Compound & System & Method & Final-state W–O bond length (new bond) [angstrom] \\
\hline
α-cristobalite SiO2(101) with 4.9 single silanols per nm² & reaction O-WF5* + iPrOH → O-WF4(OiPr)* + HF (co-reactant's ligand exchange; following O-H* + WF6 → O-WF5* + HF; the grafted W is bonded to one O of the surface), 1.63 nm² cell & r²SCAN+rVV10 & 1.81 \\